Calculated properties

When a near-interface Si vacancy in SiO2/Si0.75Ge0.25(001) with the Si0.75Ge0.25 strained to match Si (distance from interface 1 into the Si0.75Ge0.25: 3.5 Å) is calculated with HISS (remark: one site in one model; a nearby site is lower; a lower state of another sort isn't counted; includes a wider rearrangement of the stack; the same calculation in HSE06 missed its lab check), the Et − Ev (0/-1), Si0.75Ge0.25 is 0.64 eV and the Et − Ev (-1/-2), Si0.75Ge0.25 is 1.14 eV.
When Ti on Si's site near the interface of pseudomorphic Si0.75Ge0.25 on Si(001) (Si side of interface 1, 2.0 Å in, site bound to 4 Si) is calculated with hybrid DFT (HSE06) (remark: one site in one model), the Et − Ev (0/-1), Si0.75Ge0.25 is 0.65 eV, the CTL (0/-1) depth below the Si0.75Ge0.25 CBM is 0.26 eV, the ε(0/-1) − E_VBM, Si is 0.91 eV and the (0/-1) charge transition level below the CBM of Si is 0.22 eV.